PBEsol gives ordered Hf₀.₅Ti₀.₅Al₁.₉₃₇₅Ga₀.₀₆₂₅ (#160) a density of states within about 0.4 eV of the Fermi energy of 0.433 states/eV per atom.
r²SCAN gives v_{Si}[0] (site 1 of 3) in VRu₄Si₃ (#123) (32 atoms/cell) a density of states within about 0.4 eV of the Fermi energy of 0.307 states/eV per atom, a net μ_spin per cell of 0.000 μB and a largest local spin magnetic moment μ_spin of 0.000 μB.